Calculated properties

LDA gives SnAuPd2Sb (space group P3m1) an electronic DOS in a window of about ±0.4 eV centered on the Fermi energy of 0.412 states/eV per atom.
WC predicts that MnCu3LiSe4 (space group P-43m) has an electronic DOS in a window of about ±0.4 eV centered on the Fermi energy of 0.481 states/eV per atom, a spin polarization around the Fermi energy of 72.16 % and a largest on-site spin moment of 3.235 μ_B.
optB88-vdW gives SrHgSn (space group Cmc21) an electronic DOS in a window of about ±0.4 eV centered on the Fermi energy of 0.227 states/eV per atom.
r2SCAN+rVV10 gives a neutral interstitial N atom (N_{i}) in AlIn3Pd4 (space group R3) (32 atoms per supercell) (remark: doubtful) an electronic DOS in a window of about ±0.4 eV centered on the Fermi energy of 0.247 states/eV per atom.
HISS gives PdBe12 (space group I4/mmm) an electronic DOS in a window of about ±0.4 eV centered on the Fermi energy of 0.116 states/eV per atom.
r2SCAN predicts that YAg8Al4 (space group C2/m) has an electronic DOS in a window of about ±0.4 eV centered on the Fermi energy of 0.317 states/eV per atom.
r2SCAN predicts that neutral interstitial Co (Co_{i}) in In2CoSc3 (space group P4/mmm) (24 atoms per supercell) has an electronic DOS in a window of about ±0.4 eV centered on the Fermi energy of 0.409 states/eV per atom, a spin polarization around the Fermi energy of 4.12 %, a total spin magnetic moment of the cell of 3.195 μ_B and a largest on-site spin moment of 1.553 μ_B.
r2SCAN predicts that a neutral Ba-on-Ga antisite (11-fold site) in BaNi4Ga6 (space group P-6m2) (33-atom cell) has an electronic DOS in a window of about ±0.4 eV centered on the Fermi energy of 0.405 states/eV per atom.
GAM gives a neutral vacant Zr site (Va_{Zr}) in CuAgZr (space group P-6m2) (36 atoms per supercell) an electronic DOS in a window of about ±0.4 eV centered on the Fermi energy of 0.724 states/eV per atom.
HISS gives Ga3InMg4Ba2 (space group P-4m2) an electronic DOS in a window of about ±0.4 eV centered on the Fermi energy of 0.512 states/eV per atom.
HSE06 predicts that NiIr2La2 (space group C2/m) has an electronic DOS in a window of about ±0.4 eV centered on the Fermi energy of 0.403 states/eV per atom.
r2SCAN predicts that a neutral W-on-Ta antisite defect (W_{Ta}) (site 1 of 2) in Ta2WV2C5 (space group R3m) (40 atoms per supercell) (remark: doubtful: the cells may differ in a second way, such as a distortion that only some of them made, so their differences needn't come from the stated change) has an electronic DOS in a window of about ±0.4 eV centered on the Fermi energy of 0.441 states/eV per atom.
BEEF-vdW predicts that pyrite iridium(IV) oxide has an electronic DOS in a window of about ±0.4 eV centered on the Fermi energy of 0.631 states/eV per atom.
PBEsol gives a neutral P vacancy (site 2 of 3) in Sr2AgCu3P4 (space group P-4m2) (30-atom cell) (remark: doubtful: it relaxed to a cell whose proportions differ from the given one's by over 8%) an electronic DOS in a window of about ±0.4 eV centered on the Fermi energy of 0.332 states/eV per atom.
r2SCAN predicts that Ti4Nb4Si5Ge3 (space group Pm) has an electronic DOS in a window of about ±0.4 eV centered on the Fermi energy of 0.495 states/eV per atom.
PBEsol predicts that Sc-site Nb (Nb_{Sc}) in SnZrScC (space group P-3m1) (1 out of 8) (remark: doubtful: the average over energy may be far from the value at the Fermi level itself, and can even change the other way) has an electronic DOS in a window of about ±0.4 eV centered on the Fermi energy of 0.405 states/eV per atom.